Simulation summary

At the r²SCAN+rVV10 level, the ligand transfer F* + Si(CH3)3(OCH3) → OCH3* + SiF(CH3)3, which hands OCH3 to a top Si atom (originally bonded to 3 O and 1 F) on α-cristobalite SiO<sub>2</sub>(101) at a surface fluorine density of 4.9 nm⁻² (simulation cell with a 1.63 nm² cross-section parallel to the surface) shows a new oxygen–silicon bond length in the product of 1.60 angstrom.